amorphous InGaZnO4 (a-InGaZnO4), O atom (bonded to 2 In, 1 Ga and 1 Zn at 1.89 to 2.30 Å), quenched sample no. 1, free of defects | HSE06 on r²SCAN geometries (remark: such values missed their lab check; a learned potential made the glass) | ¹⁷O quadrupole coupling constant (C_Q): -2.86 MHz